Simulation summary

1. HgI2Li2S (No. 36): r2SCAN + spin-orbit coupling r²SCAN energy gap with spin-orbit interaction 3.21 eV
2. CsAt2F (P4/mmm): r2SCAN + spin-orbit coupling r²SCAN energy gap with spin-orbit interaction 0.48 eV